DFT results

CaWO₄(001) on top of BaGeF₆(101̄0)
functional: r2SCAN+rVV10
ideal work of separation (W_sep): 0.469 J/m^2
shortest interatomic distance across the interface: 2.38 angstrom
interfacial dipole energy: 0.333 eV

In(101) on MoN(0001) (δ-MoN structure)
functional: r2SCAN+rVV10
separation work: 1.88 J/m^2
adhesion work (no more than twice the surface energy of the metal): 1.03 J/m^2
contact angle θ: 0 deg
interface spacing: 1.71 angstrom